First-principles data

tetragonal CrB (I41/amd) | r2SCAN with spin–orbit coupling | magneto-crystalline anisotropy energy density K_MCA: 0.042 MJ/m³ | MAE: 0.0043 meV per magnetic atom
orthorhombic Fe₂NiCu (Pmmm, orthorhombic) | r2SCAN with spin–orbit coupling | magneto-crystalline anisotropy energy density K_MCA: 0.88 MJ/m³ | MAE: 0.084 meV per magnetic atom | anisotropy field: 1.4 T | κ (magnetic hardness): 0.64 | theoretical (BH)_max: 529 kJ/m³
rhombohedral Mn₂Rh₄GaGe (R3̄m, rhombohedral) | r2SCAN with spin–orbit coupling | magneto-crystalline anisotropy energy density K_MCA: -0.024 MJ/m³ | MAE: -0.0081 meV per magnetic atom
tetragonal Zr₆CoPd (I4/mmm, tetragonal) | r2SCAN with spin–orbit coupling | magneto-crystalline anisotropy energy density K_MCA: -0.073 MJ/m³ | MAE: -0.075 meV per magnetic atom
VSiF6 (R-3) | r2SCAN with spin–orbit coupling | magneto-crystalline anisotropy energy density K_MCA: -0.012 MJ/m³ | MAE: -0.0068 meV per magnetic atom
monoclinic Fe₂Sb₃Se (Pm, monoclinic) | r2SCAN with spin–orbit coupling | magneto-crystalline anisotropy energy density K_MCA: 0.28 MJ/m³ | MAE: 0.10 meV per magnetic atom
CrRh4Pt (Pmmm) | r2SCAN with spin–orbit coupling | magneto-crystalline anisotropy energy density K_MCA: 0.32 MJ/m³ | MAE: 0.17 meV per magnetic atom
tetragonal FeCoAl₂ (P4/mmm, tetragonal) | r2SCAN with spin–orbit coupling | magneto-crystalline anisotropy energy density K_MCA: 0.59 MJ/m³ | MAE: 0.086 meV per magnetic atom